r²SCAN run on C3Ho2Mo2 (C2/m) finished: elastic modulus c11 = 327 GPa, elastic modulus c12 = 111 GPa, elastic modulus c13 = 112 GPa, elastic modulus c22 = 296 GPa, elastic modulus c23 = 93.5 GPa, elastic modulus c33 = 286 GPa
r²SCAN run on CFeRu2Sc (P4/mmm) finished: highest spin moment in any atom-centred sphere = 2.37 μB
r2SCAN shifted to the HSE06 gap run on O7Ta2Zn2 (C2/c) finished: refractive index extrapolated to infinite wavelength = 1.92, electronic part of the relative permittivity (ε_el) = 3.68, optical constant n at 589 nm = 1.95, birefringence Δn at long wavelengths = 0.067, birefringence (λ = 589 nm) = 0.070, ν_d = 39
r²SCAN run on Al2Au4CuMg (R-3m) finished: Cu quadrupolar coupling constant C_Q (absolute value) = 1.36 MHz, highest NQR transition frequency for Cu = 0.682 MHz, aluminum electric field gradient (V_zz) = 0.12 ×10²¹ V/m², η of the EFG at Al = 0.00, Al quadrupolar coupling constant C_Q (absolute value) = 0.412 MHz, highest NQR transition frequency for Al = 0.124 MHz